First-principles data

According to RPBE//rev-vdW-DF2, the reaction Zn(C2H5)(acac)* → Zn(acac)* + C2H5* on Ru(0001) (acac: acetylacetonate) (remark: this method puts whole depositions too far uphill) has a surface reaction energy ΔE, each adsorbate in its own cell of 0.07 eV.
At the RPBE//r²SCAN+rVV10 level, the reaction O-H* + Y(MeCp)3 → O-Y(MeCp)2* + MeCpH (first ligand exchange) on α-cristobalite SiO2(101) with 4.9 single silanols per nm² (1.63 nm² cell) (remark: r2SCAN+rVV10 missed its lab check on barriers) shows an energy barrier measured from the adsorbed state of 0.62 eV, a ΔE‡ measured from the infinitely separated reactants of 0.88 eV, a reverse reaction barrier relative to the adsorbed product state of 1.14 eV and a max(Ej − Ei) over all states i and later states j of the reaction path, including the desorbed state of 0.88 eV.
At the r2SCAN level, an O atom (bonded to 1 In and 2 Ga; 2.67 Å from the defect) at an O vacancy holding one H (charge -1; as H on metal; the missing O was bonded to 2 In, 1 Ga and 1 Zn; nearest metals Zn at 1.6 Å, In at 2.0 Å, In at 2.7 Å, Ga at 3.3 Å and Zn at 3.4 Å) in InGaZnO4 in a low-density amorphous state at 5.53 g/cm³ (remark: such values missed their lab check; a learned potential made the glass; metals trap two of the electrons, and in HSE06 such forms are almost never as stable as charge +1; includes a lasting rearrangement of the glass; the sign means little, as η is near 1) shows a ¹⁷O C_Q of 3.62 MHz and an asymmetry parameter η of the electric field gradient tensor of 1.
According to HSE06 ΔSCF on r²SCAN geometries, a Zn atom (with a share of the trapped electrons; neighbours O at 1.97, 2.00 and 2.01 Å; nearest metal Zn at 2.60 Å; 3.12 Å from the defect) at an O vacancy holding one H (charge -1; as H on metal; the missing O was bonded to 1 Ga and 3 Zn; nearest metals Ga at 1.7 Å, Zn at 2.0 Å, Zn at 2.7 Å, Zn at 3.1 Å and Zn at 3.2 Å) in amorphous multicomponent oxide with In, Ga and Zn cations in a mole ratio of 1:3:6 (remark: not checked against measurements; a learned potential made the glass; it may ionize in a larger cell; metals trap two of the electrons, and in HSE06 such forms are almost never as stable as charge +1; without the cell's charged background, about 0.2 eV higher per unit of positive charge) has a ΔEB(Zn 2p) with respect to the pristine-film Zn average of -0.89 eV.
According to RPBE//r²SCAN+rVV10, the reaction Ru(EtCp)2 → Ru(EtCp)* + EtCp* (Ru(EtCp)2 = bis(ethylcyclopentadienyl)ruthenium) on bare Co(0001) (0.84 nm² cell) (remark: r2SCAN+rVV10 missed its lab check on barriers; a higher saddle may lie on the way; a lower, reacted state exists; crowded by its periodic images) has a reaction barrier from the adsorbed state of 1.22 eV.
At the LAK level, substitutional F on the O site in the TiN(001)/m-HfO2(010)/TiN(001) MIM stack, O-rich by 7.5 per nm² (7.4 Å from the electrode's outer plane at interface 1, in the monoclinic HfO2, at a site bonded to 3 Hf, 9.4×10¹³ per cm²) (remark: one site in one model) shows a defect charge state in electronic equilibrium with the electrode of 1 e, an electrons donated by the defect to the electrode (Bader) of 0.37 and a charge state of the F atom by Bader charge partitioning of -0.82 e.
According to r²SCAN+rVV10, polar orthorhombic (Pca21) HfO2 with Gd on 6.25% of the cation sites, Ti on 3.12% of the cation sites and compensating vacancies on 1.56% of the O sites (stress-free, one quasi-random Hf29Gd2TiO63 cell, uniform polarization reversal with the polar and spacer layers swapping roles) has a mean displacement of the anion sublattice relative to the cation sublattice of 0.542 angstrom and an effective charge of an anion over its travel of -1.94 e.
According to ωB97M-V/SMD//B3LYP-D4, the second transition state in the aqueous cleavage of the Si-N bond of SiH(OH)2-NHSiH3 (a cluster model of silicon nitride) by acid hydrolysis with H3O⁺ (3 further explicit waters, etchant at 1 mol/L, associative path; at this point: Si-N breaks and H transfer) has a Si–N(leaving group) Wiberg bond index of 0.15, an intrinsic atomic orbital partial charge on the central silicon atom of 1.66 e and a leaving N atom charge (IAO) of -1.00 e.
At the r²SCAN+rVV10//rev-vdW-DF2 level, the elementary step SiCl3* → SiCl2* + Cl* on the Si-terminated (011) surface of IrSi (axes b < a < c) (remark: the same calculation in rev-vdW-DF2 missed its lab check) shows an activation energy from the adsorbed reactant of 0.03 eV.
According to rev-vdW-DF2, the band of the antisymmetric stretch of H bonded to two Si (one mode per cell) at the reacting site after the step H* + H* → H2(g) (with both atoms from the first of two neighbouring top atoms that aren't dimerised (SiH-H and SiH-H); each site atom also has an outer H) on H-covered Ge(001)-2×1, with its top layer of Si (2.6 nm² cell) (remark: the product may have lower forms) has a harmonic vibrational frequency of 1554 1/cm.
At the RPBE-D3//r²SCAN+rVV10 level, Ni(PF3)4 adsorbed on the hydroxylated (0001) surface of α-Al2O3, with 15.3 bridging OH groups per nm² (coverage 0.73 per nm², intact) (remark: not checked against measurements) shows an adsorption energy E_ads (negative = exothermic) of -0.68 eV.
At the r²SCAN+rVV10 level, the reaction N-H* + Ru(EtCp)2 → N-Ru(EtCp)* + EtCpH (Ru(EtCp)2 = bis(ethylcyclopentadienyl)ruthenium) at a full inhibitor layer of butanoic acid (bound by nPrCOOH + NH2* → C4H7O2* + NH3; 4.3 per nm²), less one molecule per cell, on amorphous Si3N4 with 4.3 NH2 and 4.3 NH per nm² (1.16 nm² cell) (remark: an unconfirmed saddle; one patch of a glass that a learned potential made; the slab has a lower form) shows a length of the reacting H–C bond in the transition-state structure of 1.37 angstrom, a length of the reacting Ru–N bond in the transition-state structure of 2.17 angstrom, a length of the reacting N–H bond in the transition-state structure of 1.43 angstrom, a minimum reacting Ru-C separation at the transition state among 5 of 2.50 angstrom and a longest reacting Ru–C bond distance in the transition-state structure, of 5 of 3.85 angstrom.
At the DD-r²SCAN level, Sn on Si's site next to interstitial H in diamond cubic Si (Fd-3m) (net spin 1 μB at charge 0 and 0 μB at charge -1) (remark: one charge is never the lowest (negative U); such values missed their lab check) shows a vertical emission energy for recombination of a conduction band electron with the defect in charge state 0 of 0.46 eV, a vertical absorption energy for exciting an electron from the defect at charge -1 to the conduction band of 0.66 eV, an Eem for hole capture at q = -1 (vertical, if radiative) of 0.49 eV and a vertical photoionisation energy for hole release from charge state 0 of 0.69 eV.
According to LC-ωPBE-D3(BJ)/SMD//B3LYP-D4, the aqueous oxidation of the Ge-Ge bond of GeH2(GeH3)-GeH3 (a cluster model of germanium) by H2O2 with HF (3 further explicit waters, etchant at 1 mol/L, its parts already together, one-step oxidation) (remark: this method missed its lab check; the change with temperature is unreliable; B3LYP-D4 and ωB97M-V disagree, so the saddle may be misplaced; ωB97M-V's barriers for Ge and SiGe are far above those from measured etch rates) has a log10 k (Eyring, per bond, k in s⁻¹, 80 °C, 1 M preassociated etchant) of -17.6.
According to HSE06 on r²SCAN+rVV10 geometries, polar orthorhombic (Pca21) Hf0.5Zr0.5O2 with Lu on 12.5% of the cation sites and Nb on 12.5% of the cation sites (stress-free, one quasi-random Hf12Zr12Lu4Nb4O64 cell, lowest unconstrained path found for polarization reversal in 32 formula units) has a computed Eg (at the transition state) of 4.75 eV.
According to r²SCAN+rVV10, the etch step PF3(g) → F (on 1 Hf) + PF2 (on 2 Hf and 1 O) (PF3 breaking its P-F bond) on bare monoclinic HfO2(-111) (1.31 nm² cell) (remark: the saddle covers only a later part of the step) has a change in zero-point energy from the separated reactants to the transition state of 0.02 eV.
At the HISS level, interstitial-type O defect near the boundary of non-crystalline HfO2 on non-crystalline SiO2 (1.8 Å into the amorphous HfO2 from interface 2, bonded to 4 Hf at charge +2, bonded to 2 Hf + 1 Si at charge -2, Fermi level at the VBM of amorphous HfO2, against O2 molecules) (remark: one site in one model; includes a wider rearrangement of the stack; the defect moves or rebonds away from this site; not converged with the cell's size; not checked against measurements) shows a ΔEf, charge state +2 of -2.87 eV, a ΔEf, charge state +1 of -0.67 eV, a ΔEf, charge state 0 of 0.67 eV and a ΔEf, charge state -1 of 3.49 eV.
According to rev-vdW-DF2, a 4 ML WS2 film with an AbA-CaC-AbA-BcB stacking pattern (sites lettered from the bottom, anions in capitals) (remark: not checked against measurements) has a lattice parameter fixed to that of the isolated monolayer of 3.170 angstrom, an interlayer binding energy per van der Waals gap of 22.50 meV/Å^2, an electrostatic potential step Δφ across the slab (vacuum above minus below) of -61.2 mV and an out-of-plane 2D polarization (positive upward) of -0.542 pC/m.
At the ωB97M-V/C-PCM//B3LYP-D4 level, the aqueous cleavage of the Ga-N bond of Ga(OH)2(H2O)-NHGa(OH)2(H2O) (a cluster model of GaN) by NH2OH (by its O) (3 further explicit waters, etchant at 1 mol/L, a path on which the metal first binds the new group) (remark: this method missed its lab check; the change with temperature is unreliable; the metal has fewer neighbors than in many solids, so may react far more easily than its film; the metal may hold too few waters; ωB97M-V's barriers on metals are below measured ones; forms with a further bridge, which can be much lower, were left out) shows a log10 of the pseudo-first-order Eyring rate constant per bond in s⁻¹ at 80 °C and 1 mol/L etchant of 3.8.
At the transition-state theory on rev-vdW-DF2//r²SCAN+rVV10 level, MoOCl4 adsorbed on amorphous Ta2O5 surface with an OH density of 4.7 nm⁻² (1.27 nm² cell) (remark: not checked against measurements; includes a surface proton's move; one patch of a glass that a learned potential made; the slab has a lower form) shows an Arrhenius activation energy of molecular desorption at 250 °C of 1.34 eV, a log10 of the molecular desorption rate constant in s⁻¹ at 150 °C of 1.4, a log10 of the molecular desorption rate constant in s⁻¹ at 250 °C of 4.5, a log10 of the molecular desorption rate constant in s⁻¹ at 350 °C of 6.6 and a log10 of the molecular desorption rate constant in s⁻¹ at 450 °C of 8.0.
At the r2SCAN level, off-center substitutional Cl at the Al site in TiAl2 (Cmmm, #65) (the 4j Al site, with the a axis shorter than b) shows a defect relaxation volume (216-site supercell) of 8.2 Å^3, a minimum interatomic distance between the defect atom and Ti of 2.37 angstrom, an off-center displacement of the Cl defect atom of 0.71 angstrom and a Bader charge of the Cl defect atom of -1.03 e.
At the PBEsol + Boltzmann transport with a constant mean free path level, Ga3Pd7 (C2/m, #12) (r2SCAN structure, axes b < c < a) (remark: the same calculation in r2SCAN missed its lab check; so anisotropic that a polycrystal's value can lie far from the mean) shows a Hall carrier density at 295 K from the absolute value of the average Hall coefficient of 10.0 ×10²² cm⁻³ and a Hall mobility at 295 K divided by the mean free path in nm of 0.316 cm²/(V s).
According to HSE06, ZrO2:Gd,F (P21/c monoclinic) with 12.5% cation-site Gd and 6.25% anion-site F (stress-free, one quasi-random Zr28Gd4O60F4 cell) (remark: not checked against measurements) has a min(apc, bpc, cpc) of 5.221 angstrom, a middle pseudocubic lattice parameter of 5.229 angstrom and a maximum pseudocubic lattice parameter of 5.378 angstrom.
At the LAK on r²SCAN geometries level, 1.3×10²¹ cm⁻³ Ga-doped SiC (polytype 4H, P63mc, Si-site dopant fraction 2.78%) (periodic array of neutral dopants, site beside 4 C (hexagonal), at the undoped r2SCAN lattice, site symmetry 3m, no spin-orbit coupling) (remark: not checked against measurements; another form is close in energy, and other methods may prefer it) shows an energy of the lowest VBM-derived level in the doped crystal relative to the undoped VBM of -0.355 eV, a weight of the lowest split VBM level in the spectral function of 20 %, a doping-induced shift of the second-lowest sublevel of the split valence band edge of 0.172 eV and a spectral weight in the next-to-lowest level arising from valence band edge splitting of 78 %.